DFT results

Within r²SCAN, HfZrPd12In2 (I4/mmm) is found to have a mass density of 11.56 g/cm^3, a mean nearest-neighbor separation of 2.806 Å, an a of 5.654 Å, a unit-cell parameter c of 15.96 Å, a mean separation ⟨d⟩ between hafnium and its 12 closest neighbors of 2.807 Å and a mean separation ⟨d⟩ between zirconium and its 12 closest neighbors of 2.814 Å.

Fe3In2Si3 (P-1) was studied in HSE06, where its mass density equals 7.337 g/cm^3, its mean nearest-neighbor separation equals 2.329 Å, its a equals 4.767 Å, its unit cell dimension b equals 6.652 Å, its unit-cell parameter c equals 7.668 Å and its mean separation ⟨d⟩ between indium and its 13 closest neighbors equals 2.852 Å.

Na3Cu3P2Se4S4 (P1) was studied in r²SCAN, where its mass density equals 3.617 g/cm^3, its mean nearest-neighbor separation equals 2.277 Å, its a equals 6.293 Å, its unit cell dimension b equals 6.399 Å, its unit-cell parameter c equals 8.731 Å and its mean separation ⟨d⟩ between sulfur and its 2 closest neighbors equals 2.171 Å.

Within GGA-PBEsol, La2Y6Ge3Se5 (R-3m) is found to have a mass density of 5.899 g/cm^3, a mean nearest-neighbor separation of 2.889 Å, an a of 8.280 Å, a unit-cell parameter c of 20.25 Å, a mean separation ⟨d⟩ between lanthanum and its 6 closest neighbors of 2.926 Å and a mean separation ⟨d⟩ between yttrium and its 6 closest neighbors of 2.927 Å.

Within r²SCAN, LaScO3 (R3c) is found to have a mass density of 5.737 g/cm^3, a mean nearest-neighbor separation of 2.141 Å, an a of 5.769 Å, a unit-cell parameter c of 13.97 Å, a mean separation ⟨d⟩ between lanthanum and its 6 closest neighbors of 2.541 Å and a mean separation ⟨d⟩ between scandium and its 6 closest neighbors of 2.101 Å. When LaScO3 (perovskite, Pnma) is measured, the density is 5.786 g/cm³ (from unit-cell volume).

Cs2K3CuBi2 (R3m) was studied in HSE06, where its mass density equals 4.327 g/cm^3, its mean nearest-neighbor separation equals 3.311 Å, its a equals 6.243 Å, its unit-cell parameter c equals 29.50 Å, its mean separation ⟨d⟩ between cesium and its 8 closest neighbors equals 3.921 Å and its mean separation ⟨d⟩ between potassium and its 8 closest neighbors equals 3.868 Å.

VH4O2I2 (C2/m) was studied in GGA-PBEsol, where its mass density equals 3.499 g/cm^3, its mean nearest-neighbor separation equals 1.447 Å, its unit cell dimension b equals 9.025 Å, its unit-cell parameter c equals 4.066 Å and its mean separation ⟨d⟩ between iodine and its 2 closest neighbors equals 2.499 Å.

Cd2AgInS4 (Cm) was studied in r²SCAN, where its mass density equals 4.769 g/cm^3, its mean nearest-neighbor separation equals 2.489 Å, its a equals 15.14 Å, its unit cell dimension b equals 4.132 Å, its unit-cell parameter c equals 7.196 Å and its angle between the a and c axes of the conventional cell equals 117.1 degrees.

Within r²SCAN, Hf4TaMo3Nb4 (I4mm) is found to have a mass density of 11.55 g/cm^3, a mean nearest-neighbor separation of 2.806 Å, an a of 4.662 Å, a unit-cell parameter c of 20.57 Å, a mean separation ⟨d⟩ between tantalum and its 13 closest neighbors of 3.012 Å and a mean separation ⟨d⟩ between molybdenum and its 13 closest neighbors of 3.002 Å.

Co3NiAg2Sb8 (Cm) was studied in GGA-PBEsol, where its mass density equals 8.540 g/cm^3, its mean nearest-neighbor separation equals 2.630 Å, its a equals 18.07 Å, its unit cell dimension b equals 4.232 Å, its unit-cell parameter c equals 7.317 Å and its angle between the a and c axes of the conventional cell equals 97.75 degrees.

Within r²SCAN, Ca3Zn3Cd (Imm2) is found to have a mass density of 4.016 g/cm^3, a mean nearest-neighbor separation of 2.861 Å, an a of 3.971 Å, a unit cell dimension b of 4.489 Å, a unit-cell parameter c of 19.89 Å and a mean separation ⟨d⟩ between zinc and its 2 closest neighbors of 2.630 Å.

Within r²SCAN, La3RhZn3Ge2 (P-62m) is found to have a mass density of 7.259 g/cm^3, a mean nearest-neighbor separation of 2.782 Å, an a of 7.058 Å, a unit-cell parameter c of 4.565 Å and a mean separation ⟨d⟩ between germanium and its 9 closest neighbors of 3.036 Å.

Ca2PoTe (P4/mmm) was studied in HSE06, where its mass density equals 5.131 g/cm^3, its mean nearest-neighbor separation equals 3.231 Å, its mean separation ⟨d⟩ between polonium and its 6 closest neighbors equals 3.231 Å and its mean separation ⟨d⟩ between tellurium and its 6 closest neighbors equals 3.231 Å.

Within r²SCAN, Zn2HgBiI3 (Pm) is found to have a mass density of 5.703 g/cm^3, a mean nearest-neighbor separation of 2.668 Å, an a of 7.391 Å, a unit cell dimension b of 4.595 Å, a unit-cell parameter c of 7.906 Å and an angle between the a and c axes of the conventional cell of 92.58 degrees.

SrMg5TeSe5 (P1) was studied in HSE06, where its mass density equals 4.393 g/cm^3, its mean nearest-neighbor separation equals 2.718 Å, its a equals 6.942 Å, its unit cell dimension b equals 6.957 Å, its unit-cell parameter c equals 6.976 Å and its mean separation ⟨d⟩ between tellurium and its 6 closest neighbors equals 2.955 Å.

Within GGA-PBEsol, Na2LaYTe3S (Pm) is found to have a mass density of 4.749 g/cm^3, a mean nearest-neighbor separation of 2.974 Å, an a of 7.559 Å, a unit cell dimension b of 4.363 Å, a unit-cell parameter c of 7.676 Å and an angle between the a and c axes of the conventional cell of 108.0 degrees.

Mg2Cd4S4TeSe (Cm) was studied in HSE06, where its mass density equals 4.320 g/cm^3, its mean nearest-neighbor separation equals 2.560 Å, its a equals 22.03 Å, its unit cell dimension b equals 4.219 Å, its unit-cell parameter c equals 7.300 Å and its angle between the a and c axes of the conventional cell equals 109.3 degrees.

Within r²SCAN, Sc5SiSe2S3 (C2/m) is found to have a mass density of 3.694 g/cm^3, a mean nearest-neighbor separation of 2.630 Å, an a of 11.85 Å, a unit cell dimension b of 5.362 Å, a unit-cell parameter c of 7.510 Å and an angle between the a and c axes of the conventional cell of 107.3 degrees.

Ta6MoW4Co (Imm2) was studied in r²SCAN, where its mass density equals 16.70 g/cm^3, its mean nearest-neighbor separation equals 2.756 Å, its a equals 4.528 Å, its unit cell dimension b equals 6.394 Å, its unit-cell parameter c equals 13.57 Å and its mean separation ⟨d⟩ between molybdenum and its 8 closest neighbors equals 2.771 Å.

K4In4AsP3 (P1) was studied in HSE06, where its mass density equals 3.644 g/cm^3, its mean nearest-neighbor separation equals 2.851 Å, its a equals 5.893 Å, its unit cell dimension b equals 8.419 Å, its unit-cell parameter c equals 8.859 Å and its mean separation ⟨d⟩ between phosphorus and its 3 closest neighbors equals 2.653 Å.

Within r²SCAN, AlInCu (Ima2) is found to have a mass density of 6.681 g/cm^3, a mean nearest-neighbor separation of 2.626 Å, an a of 5.118 Å, a unit cell dimension b of 6.379 Å, a unit-cell parameter c of 6.253 Å and a mean separation ⟨d⟩ between aluminum and its 15 closest neighbors of 3.074 Å.

Within r²SCAN+D3(BJ), Ta4Se7S (Pm) is found to have a mass density of 8.364 g/cm^3, a mean nearest-neighbor separation of 2.554 Å, an a of 5.984 Å, a unit cell dimension b of 3.457 Å, a unit-cell parameter c of 12.72 Å and an angle between the a and c axes of the conventional cell of 99.15 degrees.

Rb2WClI3Br2 (Cm) was studied in r²SCAN, where its mass density equals 4.693 g/cm^3, its mean nearest-neighbor separation equals 2.799 Å, its a equals 10.11 Å, its unit cell dimension b equals 11.47 Å, its unit-cell parameter c equals 7.571 Å and its angle between the a and c axes of the conventional cell equals 131.4 degrees.

Within r²SCAN, SrYPb6 (Fm-3m) is found to have a mass density of 9.851 g/cm^3, a mean nearest-neighbor separation of 3.484 Å, an a of 9.855 Å, a mean separation ⟨d⟩ between yttrium and its 12 closest neighbors of 3.484 Å and a mean separation ⟨d⟩ between strontium and its 12 closest neighbors of 3.484 Å.